Computed values

Th2(CN2)N2 (P-3m1) / r²SCAN / ρ_calc: 7.70 g cm⁻³ / decomposition energy (negative if stable): -162 meV/atom / cohesive energy per atom: 6.99 eV atom⁻¹
Rb2PtC2 (rubidium platinum carbide) (P-3m1, trigonal) / r²SCAN / ρ_calc: 4.93 g cm⁻³ / decomposition energy (negative if stable): -50 meV/atom / cohesive energy per atom: 4.64 eV atom⁻¹